We ran DD-r2SCAN on the Cr<sub>Al</sub> defect in alpha-alumina (net spin 2 μB at charge +1 and 3 μB at charge 0) (remark: such values missed their lab check) and found that its free-to-bound emission linewidth at 0 K (electron capture in charge state +1) is 0.82 eV.